Calculated properties

1. Sc5Co4Ir (space group P4/mmm, no. 123): r²SCAN N(EF) 0.25 per eV per atom
2. MnTa4S8 (space group P6_3/mmc, no. 194): r²SCAN N(EF) 0.36 per eV per atom
3. TaMoFe (space group P4/nmm): r²SCAN N(EF) 0.53 per eV per atom
4. NaSc3Cl8 (space group R-3m, no. 166): r2SCAN+rVV10 N(EF) 0.25 per eV per atom
5. Y3ScRu4 (space group P4/mmm, no. 123): r²SCAN N(EF) 0.67 per eV per atom
6. YPdAu (space group I4mm, no. 107): r²SCAN N(EF) 0.47 per eV per atom
7. Ca2ScTcO6 (space group P2_1/c, no. 14): r²SCAN N(EF) 0.17 per eV per atom
8. Y2Ag3ZnAl4 (space group P-4m2, no. 115): r²SCAN N(EF) 0.40 per eV per atom
9. BaSr2SnN (space group P4/mmm, no. 123): r2SCAN+rVV10 N(EF) 0.70 per eV per atom
10. Ag5AuGa2 (space group Immm): r²SCAN N(EF) 0.29 per eV per atom
11. Hf2TiAg (space group P4/mmm): r²SCAN N(EF) 0.79 per eV per atom
12. ScRuPdAl (space group Pmmm, no. 47): r²SCAN N(EF) 0.18 per eV per atom
13. YRu2RhGa4 (space group R-3m, no. 166): r²SCAN N(EF) 0.42 per eV per atom
14. In3Ga8Al3 (space group Immm, no. 71): r²SCAN N(EF) 0.33 per eV per atom
15. LaCrAsO (space group P4/nmm): r²SCAN N(EF) 0.51 per eV per atom
16. Mg2ZrNi9 (space group R-3m): r²SCAN N(EF) 0.75 per eV per atom